{"formula": "third transition state in the aqueous cleavage of the Si-O bond of Si(OH)3-OGe(OH)3 (a cluster model of SiGe's oxide) by HF with HCl", "case": "3 further explicit waters, etchant at 1 mol/L, its parts already together, associative path; at this point: Si-O breaks", "xc": "B3LYP-D4/C-PCM", "d(Si–O) for the bond to the leaving group [Å]": 2.271, "absolute value of the imaginary frequency [cm-1]": 141}
{"formula": "protolysis of V(N(CH3)2)4 by N2H4 in the gas phase, giving V(N(CH3)2)3(NH2NH) and HN(CH3)2", "xc": "ωB97X-D3(BJ)", "molar reaction entropy ΔrS at T = 298 K and p = 1 bar [J/(mol K)]": 12.0, "ZPE contribution to the enthalpy of reaction [kJ/mol]": 2.5}